Computed values

Within HSE06 hybrid DFT, a substitutional silicon impurity at the antimony site (SiSb) in GaSb-I (charge -1) is found to have a Si-Ga bond length (4 nearest Ga atoms) of 2.43 angstrom and a force constant k of the Si–Ga stretch (4 nearest Ga atoms) of 6.5 eV/Å².